DFT results

Task: estimate the rev-vdW-DF2 result for the band of the torsion of CH3 bonded to N (mixed with the antisymmetric Hf-N stretch of N bonded to two C and Hf; rock of CH3 bonded to N; one mode per cell) at the reacting site before the step O-H* + O-Hf(C5H5)(NMe2)2* → (O)2Hf(C5H5)(NMe2)* + HNMe2 (earlier: HfCp(NMe2)3 binds at O-H and loses NMe2 as HNMe2) on amorphous SiO2 with a surface OH density of 4.1 nm⁻² (1.5 nm² supercell) (remark: such values missed their lab check in r2SCAN+rVV10; one small patch, and a learned potential made the glass).
Answer: harmonic wavenumber 327 cm-1